the transition state of the gas-phase reaction MoO2Br2 + B(OH)(OSiH3)2 → MoO2(OB(OSiH3)2)Br + HBr (singlet path; second reactant: a molecular model of boron's hydroxyl; surface modeled: silica) was studied in ωB97X-D3(BJ) (remark: another of the model's groups binds in the highest saddle, which may lie too low), where its H-Br distance (forming bond) equals 1.61 Å and its H-Br Mayer bond order (forming bond) equals 0.61.
the transition state of the gas-phase reaction MoO2Br2 + Si(NH2)4 → MoO2(NHSi(NH2)3)Br + HBr (singlet path; second reactant: a molecular model of an amino group; surface modeled: silicon nitride) was studied in ωB97X-D3(BJ) (remark: another of the model's groups binds in the highest saddle, which may lie too low), where its H-Br distance (forming bond) equals 1.55 Å and its H-Br Mayer bond order (forming bond) equals 0.74.
the reactant complex of the gas-phase reaction MoO2Br2 + Si(NH2)4 → MoO2(NHSi(NH2)3)Br + HBr (singlet; second reactant: a molecular model of an amino group; surface modeled: silicon nitride) was studied in ωB97X-D3(BJ), where its H-Br distance (bond that the reaction forms) equals 2.86 Å and its H-Br Mayer bond order (bond that the reaction forms) equals 0.00.
the gas-phase protolysis MoO2Br2 + HN(CH3)2 → MoO2(N(CH3)2)Br + HBr was studied in ωB97X-D3(BJ), where its H-Br distance (new bond in the second product) equals 1.42 Å and its H-Br Mayer bond order (new bond in the second product) equals 0.99.